Calculated properties

According to CCSD(T)//ωB97X-D3(BJ), the gas-phase dissociative ionization e⁻ + GeCl2(OMe) → GeCl2⁺ + OCH3 + 2 e⁻ (remark: not checked against measurements) has a thermodynamic threshold (T = 0 K) of 11.91 eV.